- α-cristobalite SiO2 (101) with silanol number αOH = 4.9 nm⁻² (single silanols), Ir atom (in C8H12Ir; bonded to 4 C, and to 2 O of the surface) of the adsorbed product of the step O-H* + Ir(EtCp)(cod) → O-Ir(cod)* + EtCpH (cod = 1,5-cyclooctadiene), coverage 0.61 × 10¹⁴ cm⁻²: r2SCAN+rVV10 (remark: the product may have lower forms) shortest Ir–C bond length 2.06 angstrom, longest Ir–C bond length 2.10 angstrom, distance from Ir to the nearest surface O atom 2.06 angstrom, longest Ir–O bond length to the surface 2.24 angstrom, vertical position with respect to the top non-H surface atom prior to adsorption 1.1 angstrom